Simulation summary

Li3Tl2Br5 [C2/m, no. 12], (010)-oriented surface, 8.3 Å thin film by r2SCAN+SOC (remark: doubtful: it includes the strain energy of another functional's geometry) → E_surf 0.19 J/m²
barium disulfide [C2/c, no. 15], (010)-oriented surface, 4.7 Å thin film by PET-OMAD-S (machine-learned potential) → E_surf 0.43 J/m²
PbFe2SnO6 [Pmn2_1, no. 31], (110)-oriented surface, 8.9 Å thin film by PBEsol (remark: not the ground state) → E_surf 0.74 J/m²
CuCdAlS3 [Cm, no. 8], (010)-oriented surface, 5.7 Å thin film by vdW-DF2 (remark: doubtful: it includes the strain energy of another functional's geometry) → E_surf 0.61 J/m²
Mg2Pd [I4/mcm, no. 140], (101)-oriented surface, 4.2 Å thin film by PBEsol → E_surf 1.06 J/m²
NaCrSe2 [R3m], (11-20) surface, 5.6 Å film by r2SCAN → E_surf 0.77 J/m²
vacancy-ordered double perovskite rubidium hexabromopalladate [Fm-3m, no. 225], (110)-oriented surface, 3.6 Å thin film by r2SCAN+D3(BJ)-ATM → E_surf 0.20 J/m²
BaMgS2 [Pmmn, no. 59], (100)-oriented surface, 12.5 Å thin film by PET-OMat-S (machine-learned potential) → E_surf 0.55 J/m²
Fe2Al [P-3m1], (0001) surface, 5.1 Å film by MEAM (force field) → E_surf 1.82 J/m²
RuNi4Al5 [P4/mmm], (110) surface, 8.3 Å film by MACE-MPA-0 (machine-learned potential) → E_surf 1.68 J/m²
Sr2PdCuAs4 [Amm2, no. 38], (110)-oriented surface, 7.9 Å thin film by r2SCAN → E_surf 0.73 J/m²
Fe3Al2B2 [Cmmm, no. 65], (110)-oriented surface, 8.5 Å thin film by r2SCAN (remark: doubtful: it includes the strain energy of another functional's geometry) → E_surf 2.74 J/m²
Cs2NaTiBr6 [Fm-3m, no. 225], (110)-oriented surface, 11.5 Å thin film by PET-OMat-S (machine-learned potential) → E_surf 0.13 J/m²
La2NiAgZn [P2_1/m, no. 11], (001)-oriented surface, 6.9 Å thin film by r2SCAN → E_surf 0.77 J/m²
Ga3Al2P5 [C2, no. 5], (100)-oriented surface, 8.6 Å thin film by PBEsol → E_surf 1.31 J/m²
V3Ni2 [I4/mmm, no. 139], (110)-oriented surface, 5.3 Å thin film by MACE-MPA-0 (machine-learned potential) → E_surf 2.57 J/m²
Ba2CuGe2O7 [P-421m], (100) surface, 12.7 Å film by MACE-MPA-0 (machine-learned potential) → E_surf 1.27 J/m²
Pd7SnP2 [Fmmm], (110) surface, 5.9 Å film by AM05 (remark: doubtful: it includes the strain energy of another functional's geometry) → E_surf 1.34 J/m²
Ru6Pt [C2/m, no. 12], (100)-oriented surface, 4.4 Å thin film by vdW-DF (remark: doubtful: it includes the strain energy of another functional's geometry) → E_surf 2.44 J/m²
CaCo2Si2 [I4/mmm, no. 139], (100)-oriented surface, 11.5 Å thin film by LDA (remark: doubtful: it includes the strain energy of another functional's geometry) → E_surf 2.13 J/m²
ScZrPSe [R3m, no. 160], (11-20)-oriented surface, 7.3 Å thin film by PET-OMat-S (machine-learned potential) → E_surf 1.22 J/m²
La2SbO2 [I4/mmm, no. 139], (101)-oriented surface, 3.8 Å thin film by vdW-DF-cx (remark: doubtful: it includes the strain energy of another functional's geometry) → E_surf 1.00 J/m²
MoRh3Zn2 [P4/mmm, no. 123], (110)-oriented surface, 8.0 Å thin film by PBEsol → E_surf 2.33 J/m²
In2PAs [Pmn2_1, no. 31], (110)-oriented surface, 8.2 Å thin film by optB86b-vdW (remark: doubtful: it includes the strain energy of another functional's geometry) → E_surf 0.81 J/m²
CrCo2 [Cmcm, no. 63], (001)-oriented surface, 9.8 Å thin film by MEAM (force field) → E_surf 1.80 J/m²
Ca3Cu2Al7 [C2/m, no. 12], (100)-oriented surface, 13.5 Å thin film by r2SCAN → E_surf 1.08 J/m²
Ti5Ge [Cmmm, no. 65], (100)-oriented surface, 5.8 Å thin film by PBEsol → E_surf 1.86 J/m²
ThCr2Si2-type SrRh2As2, (101)-oriented surface, 19.1 Å thin film by LDA (remark: doubtful: it includes the strain energy of another functional's geometry) → E_surf 1.10 J/m²
Ca3Zn [Pnma, no. 62], (100)-oriented surface, 3.9 Å thin film by r2SCAN → E_surf 0.59 J/m²
Ca4ZrPd5 [P4/mmm, no. 123], (101)-oriented surface, 10.1 Å thin film by PBEsol → E_surf 1.36 J/m²
ZnAl2Se4 [I-42m], (101) surface, 4.9 Å film by vdW-DF2 (remark: doubtful: it includes the strain energy of another functional's geometry) → E_surf 0.56 J/m²
KAuSe [Cmcm, no. 63], (010)-oriented surface, 12.2 Å thin film by PBEsol → E_surf 0.20 J/m²